Simulation summary

* Sr2NiSbO6 (Fm-3m): SCAN volume 11.9 Å³/atom